Q: What does HSE06 give for an In dangling bond (backed by two P and one O) with Si in place of the In near the interface of Al2O3 on In-terminated InP(001) (in the InP layer, 0.3 Å from its lower cation-terminated (001) boundary with Al2O3 (interface 2)) (remark: one site in one model; shallow levels aren't counted; the defect moves or rebonds away from this site)?
A: The stable charge with the Fermi level at the VBM of InP is 2 e and the stable charge with the Fermi level at the CBM of InP is 1 e.